Calculated properties

Compound; Symmetry; System; Method; Remark; Result
MgSnSb2; I-42d; Ca substituting for Mg, 1 in 10; HISS; -; "computed largest Eg near the Fermi energy 1.379 eV; computed HOMO-LUMO energy gap ΔEHL 1.379 eV"
monoclinic FeAsO4; -; point defect Ti_Fe, 1/8 substitution; DFT-HSE06; not the ground state; "computed largest Eg near the Fermi energy 2.498 eV; computed HOMO-LUMO energy gap ΔEHL 0.226 eV; total magnetization of the cell 34 μ_B; maximum local spin moment 4.096 μ_B"